Simulation summary

1. Al2AsIn4P3Sb2 (No. 146): PET-OMat-S (machine-learned potential) formation energy -0.19 eV/atom
2. Al2Ga2PSb3 (No. 25): WC formation energy -0.19 eV/atom